{"compound": "CaTiO3 (calcium titanium trioxide)", "space_group": "P4/mbm", "method": "HSE06+BSE", "median optical excitation energy [eV]": 6.064}
{"compound": "PbZrO3", "space_group": "R-3c", "system": "+4.5% shear strain between [1-100] and [0001]", "method": "TASK", "median optical excitation energy [eV]": 7.728}
{"compound": "Tl2ZnF4", "space_group": "I4/mmm", "method": "HSE06+BSE", "median optical excitation energy [eV]": 6.575}
{"compound": "Au3CsRb2Sb2", "space_group": "R-3m", "system": "fixed CsK2Au3Sb2 cell", "method": "DFT-r2SCAN", "median optical excitation energy [eV]": 3.149}